Calculated properties

Calculations on Cd3Al3Sb3SO2 [Cm] with PBEsol+D3(BJ) yield a density of states within about 0.4 eV of the Fermi level of 0.139 states/eV per atom.
Calculations on Ga<sub>3</sub>Mg<sub>6</sub>Si<sub>2</sub>Ge [C2, no. 5] (-0.8% (001) biaxial strain) with HISS yield a density of states within about 0.4 eV of the Fermi level of 0.151 states/eV per atom, an energy relative to the unstrained cell of 1.165 meV/atom and a mean in-plane stress, positive in tension of -1.234 GPa.
With r2SCAN-L, we obtain for Mo<sub>3</sub>TiS<sub>6</sub>Te<sub>2</sub> [P3m1, no. 156] (ε<sub>biax</sub> = +3% in the (0001) plane, all other strains zero) a density of states within about 0.4 eV of the Fermi level of 0.235 states/eV per atom.
Calculations on V<sub>3</sub>NbTi<sub>2</sub>N<sub>6</sub> [R3, no. 146] with PBEsol yield a density of states within about 0.4 eV of the Fermi level of 0.545 states/eV per atom, a shear modulus (Hill average) of 215.7 GPa, a Young's modulus (Hill average) of 527.8 GPa, an elastic constant C11 of 534.3 GPa, an elastic constant C12 of 160.3 GPa and an elastic constant C13 of 194.8 GPa.